Computed values

1. LiCuAu2 (P4/mmm): DFT-r2SCAN interband part of Im ε(ω) at a photon energy of 0.5 eV 104, interband part of Im ε(ω) at a photon energy of 0.75 eV 72, interband part of Im ε(ω) at a photon energy of 1 eV 22, interband part of Im ε(ω) at a photon energy of 1.25 eV 9.7, interband part of Im ε(ω) at a photon energy of 1.5 eV 5.4, interband part of Im ε(ω) at a photon energy of 2 eV 5.2
2. LaMgIn2 (#123): DFT-r2SCAN interband part of Im ε(ω) at a photon energy of 3 eV 6.3, interband part of Im ε(ω) at a photon energy of 5 eV 7.8
3. Ba4Hg3In (I4/mmm): DFT-r2SCAN interband part of Im ε(ω) at a photon energy of 3 eV 3.1, interband part of Im ε(ω) at a photon energy of 5 eV 4.0
4. Zr5Sn3 (#193): DFT-r2SCAN interband part of Im ε(ω) at a photon energy of 3 eV 12, interband part of Im ε(ω) at a photon energy of 5 eV 11
5. Ag6Au2Al (C2/m): DFT-r2SCAN interband part of Im ε(ω) at a photon energy of 0.5 eV 96, interband part of Im ε(ω) at a photon energy of 0.75 eV 40, interband part of Im ε(ω) at a photon energy of 1 eV 25, interband part of Im ε(ω) at a photon energy of 1.25 eV 23, interband part of Im ε(ω) at a photon energy of 1.5 eV 14, interband part of Im ε(ω) at a photon energy of 2 eV 8.5
6. Ag2ZnAl (#25): DFT-r2SCAN interband part of Im ε(ω) at a photon energy of 3 eV 9.7, interband part of Im ε(ω) at a photon energy of 5 eV 3.4
7. Ba2PdTaO6 (Fm-3m): DFT-r2SCAN interband part of Im ε(ω) at a photon energy of 0.5 eV 18, interband part of Im ε(ω) at a photon energy of 0.75 eV 9.8, interband part of Im ε(ω) at a photon energy of 1 eV 0.50, interband part of Im ε(ω) at a photon energy of 1.25 eV 0.13, interband part of Im ε(ω) at a photon energy of 1.5 eV 0.18, interband part of Im ε(ω) at a photon energy of 2 eV 0.61
8. Sc3Ru2Zn (#123): DFT-r2SCAN interband part of Im ε(ω) at a photon energy of 0.5 eV 50, interband part of Im ε(ω) at a photon energy of 0.75 eV 15, interband part of Im ε(ω) at a photon energy of 1 eV 7.7, interband part of Im ε(ω) at a photon energy of 1.25 eV 10, interband part of Im ε(ω) at a photon energy of 1.5 eV 10, interband part of Im ε(ω) at a photon energy of 2 eV 14
9. Ca3Ga2Al9 (#71): DFT-r2SCAN interband part of Im ε(ω) at a photon energy of 0.5 eV 94, interband part of Im ε(ω) at a photon energy of 0.75 eV 52, interband part of Im ε(ω) at a photon energy of 1 eV 47, interband part of Im ε(ω) at a photon energy of 1.25 eV 33, interband part of Im ε(ω) at a photon energy of 1.5 eV 33, interband part of Im ε(ω) at a photon energy of 2 eV 30
10. Zr6FeZn2 (#189): DFT-r2SCAN interband part of Im ε(ω) at a photon energy of 3 eV 15, interband part of Im ε(ω) at a photon energy of 5 eV 8.7
11. VAs2 (C2/m): DFT-r2SCAN interband part of Im ε(ω) at a photon energy of 0.5 eV 28, interband part of Im ε(ω) at a photon energy of 0.75 eV 20, interband part of Im ε(ω) at a photon energy of 1 eV 18, interband part of Im ε(ω) at a photon energy of 1.25 eV 17, interband part of Im ε(ω) at a photon energy of 1.5 eV 19, interband part of Im ε(ω) at a photon energy of 2 eV 22
12. Ti2PtCu (#139): DFT-r2SCAN interband part of Im ε(ω) at a photon energy of 0.5 eV 88, interband part of Im ε(ω) at a photon energy of 0.75 eV 40, interband part of Im ε(ω) at a photon energy of 1 eV 34, interband part of Im ε(ω) at a photon energy of 1.25 eV 27, interband part of Im ε(ω) at a photon energy of 1.5 eV 20, interband part of Im ε(ω) at a photon energy of 2 eV 14
13. La3Ru4P4 (#71): DFT-r2SCAN interband part of Im ε(ω) at a photon energy of 0.5 eV 46, interband part of Im ε(ω) at a photon energy of 0.75 eV 37, interband part of Im ε(ω) at a photon energy of 1 eV 29, interband part of Im ε(ω) at a photon energy of 1.25 eV 22, interband part of Im ε(ω) at a photon energy of 1.5 eV 22, interband part of Im ε(ω) at a photon energy of 2 eV 18
14. LaScW2C3 (#8): DFT-r2SCAN interband part of Im ε(ω) at a photon energy of 3 eV 12, interband part of Im ε(ω) at a photon energy of 5 eV 7.6
15. Sr2MgIn7 (#115): DFT-r2SCAN interband part of Im ε(ω) at a photon energy of 0.5 eV 28, interband part of Im ε(ω) at a photon energy of 0.75 eV 20, interband part of Im ε(ω) at a photon energy of 1 eV 21, interband part of Im ε(ω) at a photon energy of 1.25 eV 26, interband part of Im ε(ω) at a photon energy of 1.5 eV 30, interband part of Im ε(ω) at a photon energy of 2 eV 28
16. Sc2ZrZn (Imm2): DFT-r2SCAN interband part of Im ε(ω) at a photon energy of 3 eV 13, interband part of Im ε(ω) at a photon energy of 5 eV 5.5
17. L10 CoPt (P4/mmm): DFT-r2SCAN interband part of Im ε(ω) at a photon energy of 3 eV 14, interband part of Im ε(ω) at a photon energy of 5 eV 6.3
18. YScZn17 (#160): DFT-r2SCAN interband part of Im ε(ω) at a photon energy of 3 eV 24, interband part of Im ε(ω) at a photon energy of 5 eV 5.1
19. SrIrGe2Si (#107): DFT-r2SCAN interband part of Im ε(ω) at a photon energy of 0.5 eV 32, interband part of Im ε(ω) at a photon energy of 0.75 eV 38, interband part of Im ε(ω) at a photon energy of 1 eV 33, interband part of Im ε(ω) at a photon energy of 1.25 eV 39, interband part of Im ε(ω) at a photon energy of 1.5 eV 42, interband part of Im ε(ω) at a photon energy of 2 eV 15
20. Y5RhGa2 (#55): DFT-r2SCAN interband part of Im ε(ω) at a photon energy of 0.5 eV 65, interband part of Im ε(ω) at a photon energy of 0.75 eV 36, interband part of Im ε(ω) at a photon energy of 1 eV 33, interband part of Im ε(ω) at a photon energy of 1.25 eV 28, interband part of Im ε(ω) at a photon energy of 1.5 eV 22, interband part of Im ε(ω) at a photon energy of 2 eV 18
21. CaZnSi2 (#63): DFT-r2SCAN interband part of Im ε(ω) at a photon energy of 0.5 eV 41, interband part of Im ε(ω) at a photon energy of 0.75 eV 27, interband part of Im ε(ω) at a photon energy of 1 eV 20, interband part of Im ε(ω) at a photon energy of 1.25 eV 15, interband part of Im ε(ω) at a photon energy of 1.5 eV 15, interband part of Im ε(ω) at a photon energy of 2 eV 17
22. Au5Sn4Sb (R-3m): DFT-r2SCAN interband part of Im ε(ω) at a photon energy of 3 eV 6.2, interband part of Im ε(ω) at a photon energy of 5 eV 3.0
23. Th5PSe4 (I4/mmm): r2SCAN+rVV10 interband part of Im ε(ω) at a photon energy of 3 eV 4.6, interband part of Im ε(ω) at a photon energy of 5 eV 6.2
24. MgAgAl (Amm2): DFT-r2SCAN interband part of Im ε(ω) at a photon energy of 0.5 eV 147, interband part of Im ε(ω) at a photon energy of 0.75 eV 91, interband part of Im ε(ω) at a photon energy of 1 eV 67, interband part of Im ε(ω) at a photon energy of 1.25 eV 58, interband part of Im ε(ω) at a photon energy of 1.5 eV 43, interband part of Im ε(ω) at a photon energy of 2 eV 25